Computed values

GeSi₅N₈ (F4̄3m), -1.6% uniaxial strain along [111] by GAM -> energy relative to the unstrained cell 4.953 meV/atom, uniaxial stress, positive in tension -10.97 GPa
La2Sn2S3OCl2 (Pm), on the lattice of La2Pb2S3OCl2 by r2SCAN meta-GGA -> calculated band gap 1.54 eV
Sn₄S₅Se₃ (P3m1) by DFT-LDA -> volume 22.9 Å³/atom
GaAl₃P₃As (Pmm2) by r2SCAN meta-GGA -> shear modulus (Hill average) 51.49 GPa, Young's modulus (Hill average) 128.9 GPa, Poisson's ratio (Hill average) 0.252, Vickers hardness (empirical estimate) 7.775 GPa, longitudinal speed of sound in a polycrystal 7.019 km/s
CaYSi₂ (Amm2) by r2SCAN meta-GGA -> electron-phonon coupling constant λ 0.362, electrons' mean free path at 300 K 5.590 nm
rhombohedral graphite (carbon), +1% uniaxial strain along [11-20] by r2SCAN+rVV10 (remark: without LO-TO splitting) -> highest zone-center phonon frequency 1576 cm-1; vs experimental value: unstrained C (diamond, Fd-3m): highest zone-centre phonon = 1332 cm⁻¹ (single crystal, T2g, Raman)
La₂Ni₃Si (P6̄m2) by DFT (PBEsol) -> bulk modulus 99 GPa
Ir₅Cu (P4/mmm) by HSE06 hybrid DFT (remark: doubtful: it includes the strain energy of another functional's geometry) -> formation energy 0.08 eV/atom
CaPb₂Br₆ (R3̄m) by optB88-vdW -> elastic constant C13 13.80 GPa, elastic constant C33 21.43 GPa, elastic constant C44 9.24 GPa, Poisson's ratio (Hill average) 0.303
Ga₂AlNP₂ (I4̄m2), -2.4% biaxial strain in the (001) plane by SCAN0 -> calculated band gap 2.17 eV
Mg₂Zn₂STe₃ (Pmm2) by r2SCAN-L -> formation energy -0.85 eV/atom
Co₂Al₂Ge (P3̄m1) by RPA@r2SCAN -> formation energy -0.33 eV/atom
Na2CdBr4 (Cmmm) by PBEsol+D3(BJ) -> volume 26.8 Å³/atom
Sr₂CaAl₃ (P4/mmm) by revTPSS -> volume 28.4 Å³/atom
Mg₂ZnO₃ (P3m1) by HSE06+BSE -> refractive index at 589 nm with excitons 1.888
Al3As2Bi (P3m1), on the lattice of Al3As2Sb by r2SCAN0 -> calculated smallest direct gap 1.732 eV